First-principles data

| crystal | symmetry | system | functional | result |
|---|---|---|---|---|
| LuMg2Cr3S8 | R-3m | - | r2SCAN+DMFT at 600 K, paramagnetic | largest instantaneous local moment along one axis by DMFT 3.28 μB; paramagnet's largest lasting local moment along one axis by DMFT 3.09 μB; gap of the paramagnet by DMFT 1.52 eV |
| AlGeSe<sub>3</sub> | P-31m | - | rev-vdW-DF2 | density 4.72 g/cm³; energy above competing phases 11 meV/atom |
| Ni<sub>2</sub>Ge<sub>3</sub>O<sub>8</sub> | P2<sub>1</sub>/c | - | r2SCAN+U | volume 11.0 Å³ per atom |
| NiHf<sub>2</sub>N<sub>2</sub> | I4/mmm | - | r²SCAN | bulk modulus 258 GPa |
| Fe<sub>6</sub>Al<sub>2</sub>B | Fm-3m | (110) surface plane | r²SCAN | surface energy 2.21 J/m² |
| Sr2Cu2VF12 | P-1 | - | r2SCAN+U | density 4.51 g/cm³; energy above competing phases 28 meV/atom |
| AlGeTe | R-3m | - | HSE06, with r2SCAN's spin-orbit correction | theoretical band gap in the cell 1.21 eV |
| LiCaFeF<sub>6</sub> | P-31c | - | r2SCANh | theoretical band gap 4.59 eV |